Task: estimate the DFT-PBEsol result for Ag1 Cu1 Li3 O4 (#8).
Answer: E_f -1.18 eV per atom

Task: estimate the DFT-r2SCAN result for Cs4Pb3GeSb4 (Cm).
Answer: E_f -0.41 eV per atom

Task: estimate the DFT-PBEsol result for Cu4 Ga2 Sc1 Zr1 (#187).
Answer: E_f -0.39 eV per atom

Task: estimate the mBEEF result for Al2 Cu3 In1 Y3 (#38) (remark: doubtful: it includes the strain energy of another functional's geometry).
Answer: E_f -0.53 eV per atom